First-principles data

RPBE//rev-vdW-DF2 predicts that Ru(C$_2$H$_5$)Cl(CO)$_3$* on Ru(0001) (remark: the same calculation in rev-vdW-DF2 missed its lab check; a ligand is bound by another atom than usual) has an energy of formation from Ru(s), CH$_4$(g), H$_2$O(g), HCl(g) and H$_2$(g) of 6.07 eV.
optB88-vdW//rev-vdW-DF2 gives Mo(CH3NCH2) adsorbed on Mo(110) (remark: the same calculation in rev-vdW-DF2 missed its lab check) a formation energy relative to Mo(s), CH$_4$(g), NH$_3$(g) and H$_2$(g) of 1.67 eV.